## amorphous InGaZnO4, O atom (bonded to 2 In and 1 Zn; 3.61 Å from the defect) at an O vacancy (charge +2; the missing O was bonded to 1 In, 1 Ga and 1 Zn; nearest metals In at 2.1 Å, Ga at 2.3 Å, Zn at 2.4 Å, In at 3.0 Å and In at 3.4 Å)
LAK on r2SCAN geometries results
remark: such values missed their lab check; a learned potential made the glass
¹⁷O NMR quadrupolar coupling parameter C_Q: 4.32 MHz

## amorphous oxide with a metal composition of In:Ga:Zn = 5:1:6, O atom (bonded to 2 In and 2 Zn; 2.67 Å from the defect) at interstitial H (charge -1; as H on metal; nearest metals Zn at 1.7 Å, In at 2.0 Å, In at 2.8 Å, In at 3.0 Å and Zn at 3.1 Å)
HSE06 on r2SCAN geometries results
remark: such values missed their lab check; a learned potential made the glass; usually not the lowest form at this charge; the sign means little, as η is near 1
¹⁷O NMR quadrupolar coupling parameter C_Q: 2.26 MHz

## amorphous oxide with a metal composition of In:Ga:Zn = 2:2:1, O atom (bonded to 3 Ga; 2.38 Å from the defect) at interstitial H (charge -1; as H on metal; nearest metals Ga at 1.7 Å, Zn at 1.8 Å, Zn at 2.7 Å, Ga at 3.0 Å and Ga at 3.1 Å)
LAK on r2SCAN geometries results
remark: such values missed their lab check; a learned potential made the glass; usually not the lowest form at this charge
¹⁷O NMR quadrupolar coupling parameter C_Q: 4.29 MHz

## amorphous In-Zn oxide (In:Zn = 1:1), O atom (bonded to 3 In and 1 Zn; 2.71 Å from the defect) at interstitial H (charge -1; as H on metal; nearest metals In at 1.7 Å, In at 1.9 Å, In at 2.7 Å, In at 2.8 Å and In at 3.4 Å)
LAK on r2SCAN geometries results
remark: such values missed their lab check; a learned potential made the glass; usually not the lowest form at this charge
¹⁷O NMR quadrupolar coupling parameter C_Q: 1.39 MHz

## amorphous oxide with a metal composition of In:Ga:Zn = 4:1:1, O atom (bonded to 2 In and 1 Ga; 2.99 Å from the defect) at an O vacancy (charge 0; the missing O was bonded to 4 In; nearest metals In at 1.7 Å, In at 1.9 Å, In at 2.4 Å, In at 2.7 Å and In at 3.5 Å)
HSE06 on r2SCAN geometries results
remark: such values missed their lab check; a learned potential made the glass
¹⁷O NMR quadrupolar coupling parameter C_Q: 4.85 MHz

## amorphous In-Ga-Zn oxide (In:Ga:Zn = 1:3:2), O atom (bonded to 2 Ga and 1 Zn; 3.62 Å from the defect) (the lower in coupling of 2 such) at interstitial H (charge -1; as a hydroxyl; nearest metals Ga at 2.4 Å, Zn at 2.6 Å, In at 2.9 Å, Zn at 3.0 Å and Zn at 3.0 Å)
r2SCAN results
remark: such values missed their lab check; a learned potential made the glass; metals trap two of the electrons, and in HSE06 such forms are almost never as stable as charge +1; includes a lasting rearrangement of the glass
¹⁷O NMR quadrupolar coupling parameter C_Q: 4.45 MHz
asymmetry η$_{Q}$ of the quadrupole coupling tensor: 0.74

## amorphous InZnO_x (In/Zn = 5/1), O atom (bonded to 3 In and 1 Zn; 3.75 Å from the defect) at interstitial H (charge -1; as a hydroxyl; nearest metals In at 2.7 Å, In at 2.8 Å, In at 2.8 Å, In at 2.8 Å and In at 2.9 Å)
r2SCAN results
remark: such values missed their lab check; a learned potential made the glass; metals trap two of the electrons, and in HSE06 such forms are almost never as stable as charge +1; includes a lasting rearrangement of the glass; the sign means little, as η is near 1
¹⁷O NMR quadrupolar coupling parameter C_Q: 3.34 MHz
asymmetry η$_{Q}$ of the quadrupole coupling tensor: 0.97

## amorphous InZnO_x (In/Zn = 1/3), O atom (bonded to 1 In and 3 Zn; 3.56 Å from the defect) at interstitial H (charge +1; as a hydroxyl; nearest metals Zn at 2.3 Å, Zn at 2.4 Å, Zn at 2.4 Å, Zn at 2.6 Å and Zn at 2.6 Å)
r2SCAN results
remark: such values missed their lab check; a learned potential made the glass
¹⁷O NMR quadrupolar coupling parameter C_Q: -2.29 MHz
asymmetry η$_{Q}$ of the quadrupole coupling tensor: 0.78

## amorphous In-Zn oxide (In:Zn = 1:5), O atom (neighbours Zn at 1.99 Å (which has 4 O), Zn at 2.01 Å (3 O), Zn at 2.05 Å (4 O), In at 2.12 Å (5 O); 2.96 Å from the defect) at an O vacancy holding one H (charge -1; as H on metal; the missing O was bonded to 4 Zn; nearest metals Zn at 1.8 Å, Zn at 1.9 Å, Zn at 2.1 Å, Zn at 2.7 Å and Zn at 3.1 Å)
LAK on r2SCAN geometries results
remark: such values missed their lab check; a learned potential made the glass; it may ionize in a larger cell; metals trap two of the electrons, and in HSE06 such forms are almost never as stable as charge +1; the sign means little, as η is near 1
¹⁷O NMR quadrupolar coupling parameter C_Q: -0.90 MHz
asymmetry η$_{Q}$ of the quadrupole coupling tensor: 0.89

## amorphous InGaO_x (In/Ga = 1/1), O atom (bonded to 2 In and 1 Ga; to 3 In and 1 Ga without the defect; 2.35 Å from the defect) at an O vacancy (charge +2; the missing O was bonded to 3 In and 1 Ga; nearest metals Ga at 2.0 Å, In at 2.3 Å, In at 2.5 Å, In at 2.7 Å and In at 3.3 Å)
HSE06 on r2SCAN geometries results
remark: such values missed their lab check; a learned potential made the glass
¹⁷O NMR quadrupolar coupling parameter C_Q: 5.35 MHz

## amorphous oxide with a metal composition of In:Ga:Zn = 3:1:2, O atom (bonded to 4 In; 3.05 Å from the defect) at interstitial H (charge -1; as a hydroxyl; nearest metals In at 2.3 Å, In at 2.4 Å, In at 2.4 Å, In at 2.8 Å and In at 2.9 Å)
LAK on r2SCAN geometries results
remark: such values missed their lab check; a learned potential made the glass; it may ionize in a larger cell; metals trap two of the electrons, and in HSE06 such forms are almost never as stable as charge +1
¹⁷O NMR quadrupolar coupling parameter C_Q: 1.73 MHz

## amorphous oxide with a metal composition of In:Ga:Zn = 1:1:2, O atom (bonded to 1 In and 2 Ga at 1.84 to 2.15 Å), pristine, quenched model 6
r2SCAN with semicore states results
remark: such values missed their lab check; a learned potential made the glass
¹⁷O NMR quadrupolar coupling parameter C_Q: -4.09 MHz